First-principles data

A (001)-oriented surface of As3 I1 Zn2 [C2/c] (11.6 Å thin film) was studied in DFT-PBE, where its work function equals 4.7 eV.
Within DFT-PBEsol, ZrSiO4 [I41/amd] is found to have a density of 4.651 g/cm³, a mean distance to the nearest neighbour of 1.714 Å, a lattice constant a of 6.617 Å, a lattice constant c of 5.978 Å and a mean distance from Zr to its 8 nearest neighbours of 2.196 Å. As measured, ZrSiO4 (I41/amd) has a density of 4500 kg/m³ (zircon) and a = 6.61, c = 6 Å (zircon).
The (10-10) surface of wurtzite AlSb [P63mc] (11.3 Å film) was studied in MS2, where its electron affinity equals 3.8 eV. In the lab, AlSb (zincblende, F-43m) shows an electron affinity of 3.65 eV.
Si8 Ta1 Ti3 [Cm] was studied in DFT-r2SCAN, where its density of states within about 0.4 eV of the Fermi level equals 0.312 states/eV per atom.
Within rigid-ion Morse (force field), a (010)-oriented surface of ordered Sn₀.₅Ge₀.₅O₂ [Cmmm] (13.3 Å thin film) is found to have a surface energy of 1.9 J/m2.
Within MS2, a (10-10)-oriented surface of layered hexagonal AlN (8.6 Å thin film) is found to have an electron affinity of 2.7 eV. Experiment gives AlN (wurtzite, P63mc) an electron affinity of 1.9 eV (298 K).
A (010)-oriented surface of Al1 As3 Ga2 [Imm2] (6.0 Å thin film) was studied in PBE+D3(BJ), where its electron affinity equals 4.9 eV.
A (10-10)-oriented surface of Ba1 Tl2 [P6₃/mmc] (9.1 Å thin film) was studied in DFT-PBEsol, where its density of states within about 0.2 eV of the Fermi level equals 1.054 states/eV per atom.